Computed values

r2SCAN+rVV10 predicts that Hf₂Te₃ (#148) has an interband ε2 (0.5 eV) of 20, an interband ε2 (0.75 eV) of 25, an interband ε2 (1 eV) of 19, an interband ε2 (1.25 eV) of 14, an interband ε2 (1.5 eV) of 11 and an interband ε2 (2 eV) of 9.1.
DFT-r2SCAN predicts that Sc4Mo2Al3C3 (C2/c) has an electrons per atom (filled shells, C 2p) of 3.3 and a band centre from the Fermi level (filled shells, C 2p) of -3.40 eV.
DFT-r2SCAN gives H₃RbSn (#62) a calculated least direct gap of 2.77 eV and a calculated band gap with spin-orbit coupling of 2.75 eV.
DFT-HSE06 predicts that C₂₈H₂₂Cd₃O₂₀P₄ (#2) has a calculated band gap of 4.49 eV.
DFT-r2SCAN gives CoFe₈ (#139) a calculated band gap of 0.00 eV.
DFT-r2SCAN predicts that ZrCoRhAl (F-43m) has a volume of 14.9 Å³ per atom.
DFT-r2SCAN predicts that Ag₂Ca₃Zn (#65) has a field gradient Vzz (Ag) of 1.57 ×10²¹ V/m², a field gradient's asymmetry (Ag) of 0.24, a field gradient Vzz (Zn) of -0.37 ×10²¹ V/m², a field gradient's asymmetry (Zn) of 0.58, a quadrupole coupling size (Zn) of 1.10 MHz and a highest NQR line (Zn) of 0.312 MHz.
DFT-r2SCAN predicts that Ca₅FGe₃ (#140) has a states at the Fermi level per eV per atom of its element (Ca 3d) of 0.27, a states at the Fermi level per eV per atom of its element (Ge 4s) of 0.002, a states at the Fermi level per eV per atom of its element (Ge 4p) of 0.75 and a states at the Fermi level per eV per atom of its element (F 2p) of 0.008.
DFT-r2SCAN predicts that B₂Rh₅TiY₂ (#127) has a reflectance (450 nm) of 47 %, a reflectance (550 nm) of 46 %, a reflectance (633 nm) of 47 % and a reflectance (650 nm) of 48 %.
DFT-r2SCAN gives C₃Cr₄Ni₃Zr₂ (#15) an electrons per atom (filled shells, Zr 4d) of 3.0, a band centre from the Fermi level (filled shells, Zr 4d) of -3.06 eV, an electrons per atom (filled shells, Cr 3d) of 5.1, a band centre from the Fermi level (filled shells, Cr 3d) of -2.55 eV, an electrons per atom (filled shells, Ni 3d) of 8.8 and a band centre from the Fermi level (filled shells, Ni 3d) of -2.10 eV.
DFT-HSE06 gives O₇Si₂UYb (#5) a calculated band gap of 0.28 eV.
DFT-r2SCAN gives CrNi₆Ti (#187) a volume of 11.2 Å³ per atom.